First-principles data

hydroxylated (101) face of α-cristobalite SiO2 with 4.9 OH nm⁻² present as single silanols, band of the O-H stretch of hydrogen-bonded OH bonded to Hf and Si (one mode per cell) at the reacting site before the step O-HfCl3* + MeNH2 → O-HfCl2(NHMe)* + HCl (earlier: HfCl4 binds at O-H and loses Cl as HCl), 1.6 nm² cell | GGA-PBEsol (remark: not checked against measurements) | infrared band strength per cell for out-of-plane polarisation 1.7 km/mol